DFT results

AlCuSc4Zn2 [R-3m] | DFT (r2SCAN) (remark: metallic, and in good metals electrons carry most of the heat) | Pugh's ductility index (B/G) 1.77 | longitudinal sound velocity vL 5.72 km s⁻¹ | S-wave velocity VS 3.25 km s⁻¹ | average sound velocity 3.61 km s⁻¹ | Debye temp. 408 K | amorphous limit of the lattice thermal conductivity 0.98 W m-1 K-1
Ba2CaGa2P4 [C2/m] | r2SCAN+rVV10 | Pugh's ductility index (B/G) 1.68 | longitudinal sound velocity vL 4.62 km s⁻¹ | S-wave velocity VS 2.66 km s⁻¹ | average sound velocity 2.96 km s⁻¹ | Debye temp. 302 K | amorphous limit of the lattice thermal conductivity 0.65 W m-1 K-1
BaZnBiSb [I4/mmm] | r2SCAN+rVV10 (remark: metallic, and in good metals electrons carry most of the heat) | Pugh's ductility index (B/G) 1.63 | longitudinal sound velocity vL 3.22 km s⁻¹ | S-wave velocity VS 1.87 km s⁻¹ | average sound velocity 2.08 km s⁻¹ | Debye temp. 197 K | amorphous limit of the lattice thermal conductivity 0.39 W m-1 K-1
C4H14Br4N2Pb [P-1] | r2SCAN+rVV10 | Pugh's ductility index (B/G) 2.57 | longitudinal sound velocity vL 3.05 km s⁻¹ | S-wave velocity VS 1.54 km s⁻¹ | average sound velocity 1.73 km s⁻¹ | Debye temp. 219 K | amorphous limit of the lattice thermal conductivity 0.62 W m-1 K-1
Ba2CaCuF14Mn2 [C2/c] | r2SCAN+U | Pugh's ductility index (B/G) 2.07 | longitudinal sound velocity vL 4.63 km s⁻¹ | S-wave velocity VS 2.51 km s⁻¹ | average sound velocity 2.80 km s⁻¹ | Debye temp. 348 K | amorphous limit of the lattice thermal conductivity 0.94 W m-1 K-1
AgAuS [P21/m] | r2SCAN+rVV10 | Pugh's ductility index (B/G) 3.47 | longitudinal sound velocity vL 2.62 km s⁻¹ | S-wave velocity VS 1.19 km s⁻¹ | average sound velocity 1.35 km s⁻¹ | Debye temp. 143 K | amorphous limit of the lattice thermal conductivity 0.36 W m-1 K-1
C2H6N4S [P-1] | r2SCAN+rVV10 | Pugh's ductility index (B/G) 3.41 | longitudinal sound velocity vL 3.64 km s⁻¹ | S-wave velocity VS 1.67 km s⁻¹ | average sound velocity 1.88 km s⁻¹ | Debye temp. 257 K | amorphous limit of the lattice thermal conductivity 0.82 W m-1 K-1
Ag5BaSe4 [Immm] | r2SCAN+rVV10 (remark: metallic, and in good metals electrons carry most of the heat) | Pugh's ductility index (B/G) 3.87 | longitudinal sound velocity vL 3.28 km s⁻¹ | S-wave velocity VS 1.44 km s⁻¹ | average sound velocity 1.62 km s⁻¹ | Debye temp. 167 K | amorphous limit of the lattice thermal conductivity 0.41 W m-1 K-1
C7H7CoNO6 [C2/c] | r2SCAN+rVV10 | Pugh's ductility index (B/G) 2.34 | longitudinal sound velocity vL 5.22 km s⁻¹ | S-wave velocity VS 2.72 km s⁻¹ | average sound velocity 3.05 km s⁻¹ | Debye temp. 433 K | amorphous limit of the lattice thermal conductivity 1.3 W m-1 K-1
C2Li2O4 [P21/c] | DFT (r2SCAN) | Pugh's ductility index (B/G) 1.31 | longitudinal sound velocity vL 5.14 km s⁻¹ | S-wave velocity VS 3.16 km s⁻¹ | average sound velocity 3.49 km s⁻¹ | Debye temp. 489 K | amorphous limit of the lattice thermal conductivity 1.4 W m-1 K-1
O6Sr3Ta [P21/c] | DFT (r2SCAN) | Pugh's ductility index (B/G) 2.31 | longitudinal sound velocity vL 5.33 km s⁻¹ | S-wave velocity VS 2.79 km s⁻¹ | average sound velocity 3.12 km s⁻¹ | Debye temp. 375 K | amorphous limit of the lattice thermal conductivity 0.99 W m-1 K-1
I4SeTl6 [P4/mnc] | r2SCAN+rVV10 | Pugh's ductility index (B/G) 1.51 | longitudinal sound velocity vL 2.02 km s⁻¹ | S-wave velocity VS 1.20 km s⁻¹ | average sound velocity 1.33 km s⁻¹ | Debye temp. 119 K | amorphous limit of the lattice thermal conductivity 0.22 W m-1 K-1
Rb2Pb2Ge2O7 [P-3m1] | DFT (r2SCAN) | Pugh's ductility index (B/G) 1.69 | longitudinal sound velocity vL 3.60 km s⁻¹ | S-wave velocity VS 2.07 km s⁻¹ | average sound velocity 2.30 km s⁻¹ | Debye temp. 258 K | amorphous limit of the lattice thermal conductivity 0.61 W m-1 K-1
Rb2W2O3(O2)4·3H2O [P-1] | DFT (r2SCAN) | Pugh's ductility index (B/G) 2.41 | longitudinal sound velocity vL 2.96 km s⁻¹ | S-wave velocity VS 1.53 km s⁻¹ | average sound velocity 1.71 km s⁻¹ | Debye temp. 221 K | amorphous limit of the lattice thermal conductivity 0.63 W m-1 K-1
GeLa4Pd3 [Pmm2] | DFT (r2SCAN) (remark: metallic, and in good metals electrons carry most of the heat) | Pugh's ductility index (B/G) 3.67 | longitudinal sound velocity vL 3.52 km s⁻¹ | S-wave velocity VS 1.57 km s⁻¹ | average sound velocity 1.78 km s⁻¹ | Debye temp. 178 K | amorphous limit of the lattice thermal conductivity 0.42 W m-1 K-1
YPt2GaAl [I-4m2] | DFT (r2SCAN) (remark: metallic, and in good metals electrons carry most of the heat) | Pugh's ductility index (B/G) 7.53 | longitudinal sound velocity vL 3.93 km s⁻¹ | S-wave velocity VS 1.32 km s⁻¹ | average sound velocity 1.50 km s⁻¹ | Debye temp. 169 K | amorphous limit of the lattice thermal conductivity 0.52 W m-1 K-1